DFT results

According to DFT (r2SCAN), the potassium zinc scandium telluride KZnScTe3 (Cmcm, orthorhombic) has an E_f of -1.17 eV per atom.
At the r2SCAN+rVV10 level, the sodium mercury oxide Na2HgO2 (I4/mmm, tetragonal) shows an E_f of -1.23 eV per atom.
According to DFT-PBE, intermetallic AcPd (Fm-3m, cubic) has an E_f of -0.78 eV per atom.
At the BEEF-vdW level, Na3LiSc2O4F2 (P3m1) shows an E_f of -2.91 eV per atom.
According to r2SCAN+rVV10, Ba2HfSe4 (I4/mmm) has an E_f of -2.04 eV per atom.
At the DFT (r2SCAN) level, LaTeS (Cmce, orthorhombic) shows an E_f of -1.95 eV per atom.
At the DFT-PBE level, intermetallic La2Os (Pnnm, orthorhombic) shows an E_f of -0.09 eV per atom.
At the r2SCAN+rVV10 level, the lanthanum aluminum nitride LaAlN2 (P3_121, trigonal) shows an E_f of -1.65 eV per atom.
At the r2SCAN+rVV10 level, MgGa2Se4 (I-4) shows an E_f of -0.93 eV per atom.
At the DFT (r2SCAN) level, intermetallic SrPtAl (Pnma, orthorhombic) shows an E_f of -0.89 eV per atom.
At the DFT (r2SCAN) level, the potassium lanthanum tin hydride KLaSnH (Cmcm, orthorhombic) shows an E_f of -0.52 eV per atom.
At the DFT-PBE level, intermetallic CsPt (Cmcm, orthorhombic) shows an E_f of -0.07 eV per atom.